{"formula": "VNbSe4", "sg": "Cmmm", "case": "+1% biaxial strain in the (001) plane", "xc": "GGA-PBE", "net moment [μB per atom]": 0.12}
{"formula": "La2ScRuO6", "sg": "P4/mmm", "xc": "GGA-PBEsol", "net moment [μB per atom]": 0.07}
{"formula": "MnRu2Al", "sg": "I4/mmm", "case": "-3% biaxial strain in the (001) plane, other dimensions held", "xc": "GGA-PBEsol", "net moment [μB per atom]": 0.00}
{"formula": "CrTaSe4", "case": "atomically thin sheet, -0.8% uniaxial strain along a shortest lattice vector", "xc": "GGA-PBEsol", "net moment [μB per atom]": 0.42}
{"formula": "MnFe3", "sg": "Cmmm", "xc": "r²SCAN", "net moment [μB per atom]": 1.93}
{"formula": "YFe4Al8", "sg": "I4/mmm", "xc": "GGA-PBE", "net moment [μB per atom]": 0.44}
{"formula": "Mn2SeSO8", "sg": "Amm2", "case": "spins alternating (100) planes", "xc": "GGA-PBEsol", "net moment [μB per atom]": 0.00}
{"formula": "kagome LuMn6Sn6", "case": "spins ferromagnetic", "xc": "r²SCAN", "net moment [μB per atom]": 1.36}
{"formula": "VSe2", "case": "atomically thin sheet, +1% uniaxial strain along a shortest lattice vector", "xc": "HSEsol", "remark": "not the ground state; doubtful", "net moment [μB per atom]": 0.40}
{"formula": "La4Al3FeO12", "sg": "Im-3m", "case": "+2.4% biaxial strain in the (001) plane, other dimensions held", "xc": "LDA", "net moment [μB per atom]": 0.25}
{"formula": "FeVO4", "sg": "Cmcm", "case": "+0.75% shear strain between [001] and [010]", "xc": "r²SCAN", "remark": "not the ground state", "net moment [μB per atom]": 0.83}
{"formula": "CrNbO4", "sg": "Cmmm", "case": "+0.75% uniaxial strain along [010]", "xc": "r²SCAN", "net moment [μB per atom]": 0.50}